Calculated properties

[r2SCAN+rVV10] (101)-oriented alpha-cristobalite SiO₂ with 4.9 Q3 Si-OH surface sites per nm², band of the symmetric N-C stretch of CH3 bonded to N (mixed with the rock of CH3 bonded to N; one mode per cell) at the reacting site after the step O-Hf(C5H5)(NMe2)2* → O-HfH(C5H5)(NMe2)* + MeN=CH2 (earlier: HfCp(NMe2)3 binds at O-H and loses NMe2 as HNMe2), slab model with a cell area of 1.6 nm² (remark: the product may have lower forms): mean internuclear distance r of the bonds taking part in the stretch = 1.456 Å, Cartesian IFC between the bonded atoms in the bond direction = 19.4 eV/Å², share of the assigned vibration in the band = 53 %
[r2SCAN+rVV10] bare silicon (001) surface with a 2×1 reconstruction, band of the Si-Si stretch of SiH2 bonded to two Si (mixed with the motion of the slab's own bonds; the higher in wavenumber of 2 such; one mode per cell) at the reacting site after the step SiH2(g) → SiH2* (at the two atoms of one dimer (bare Si and bare Si)), slab model with a cell area of 2.4 nm² (remark: the product may have lower forms): mean internuclear distance r of the bonds taking part in the stretch = 2.321 Å, Cartesian IFC between the bonded atoms in the bond direction = 8.8 eV/Å², share of the assigned vibration in the band = 69 %